DFT results

| formula | space group | case | theory | remark | result |
|---|---|---|---|---|---|
| ZrSiTe | P4/nmm | r2SCAN structure | LAK | without dispersion, so weakly bound layers or chains may lie too far apart | a-axis ρ₀λ figure of merit in the constant-mean-free-path approximation 20.5 ×10⁻¹⁶ Ω m²; ρ₀λ product along c (constant mean free path approximation) 186 ×10⁻¹⁶ Ω m²; constant-mean-free-path ρλ (harmonic mean over the three principal axes) 29.1 ×10⁻¹⁶ Ω m² |
| ScNi | Pm-3m | - | r2SCAN meta-GGA | not checked against measurements | product of bulk resistivity and electron mean free path, ρ₀λ, for constant mean free path 7.18 ×10⁻¹⁶ Ω m² |
| YB4 | P4/mbm | r2SCAN structure | r2SCAN meta-GGA | - | a-axis ρ₀λ figure of merit in the constant-mean-free-path approximation 41.5 ×10⁻¹⁶ Ω m²; ρ₀λ product along c (constant mean free path approximation) 19.9 ×10⁻¹⁶ Ω m²; constant-mean-free-path ρλ (harmonic mean over the three principal axes) 30.5 ×10⁻¹⁶ Ω m² |
| NbIrSi | Pnma | r2SCAN structure, axes b < a < c | LAK | - | a-axis ρ₀λ figure of merit in the constant-mean-free-path approximation 51.2 ×10⁻¹⁶ Ω m²; (ρ₀λ)_b, constant mean free path 38.4 ×10⁻¹⁶ Ω m²; ρ₀λ product along c (constant mean free path approximation) 59.2 ×10⁻¹⁶ Ω m²; constant-mean-free-path ρλ (harmonic mean over the three principal axes) 48.0 ×10⁻¹⁶ Ω m² |